How well do first-principles methods describe U (Cmcm)?

Debye temperature. In the lab it is 300 K (orthorhombic (α), 298 K, calorimetric), 246 K (orthorhombic (α), 0 K, from elastic constants), 248 K (calorimetric, low-temperature limit) and 160 K (295 K). Calculations give 249.1 K with MACE-MPA-0 (machine-learned potential), 282.8 K with BEEF-vdW, 304.8 K with PBEsol+SOC, 304.7 K with PBEsol and 299.9 K with r²SCAN.

Bulk modulus. In the lab it is 111 GPa (298 K) and 100 GPa (orthorhombic). Calculations give 131.4 GPa with BEEF-vdW, 161 GPa with r²SCAN, 164.4 GPa with PBEsol+SOC, 235.1 GPa with MACE-MPA-0 (machine-learned potential) and 170.9 GPa with PBEsol.

Longitudinal speed of sound. Experiment gives 3.38 km/s and 3370 m/s, or 3.37 km/s (α). Calculations give 3.752 km/s with BEEF-vdW, 4.052 km/s with PBEsol, 4.035 km/s with PBEsol+SOC, 4 km/s with r²SCAN and 4.122 km/s with MACE-MPA-0 (machine-learned potential).